{"formula": "Mg2STe", "sg": "P3m1", "case": "+0.75% equibiaxial strain in (0001)", "xc": "DFT-HSE06", "remark": "without LO-TO splitting", "top optical phonon [cm⁻¹]": 344}